Computed values

formula, symmetry, system, theory, remark, Bader charge of the V atom in charge state +1 [e], Bader charge of the V atom in charge state 0 [e], Bader charge of the V atom in charge state -1 [e], Bader charge of the V atom in charge state -2 [e]
tetragonal BaTiO3, P4mm, "vanadium (V, which isn't a vacancy) on Ti's site", r2SCAN meta-GGA, the perfect host is probably unstable at 0 K, 2.32, 2.16, 1.95, 1.76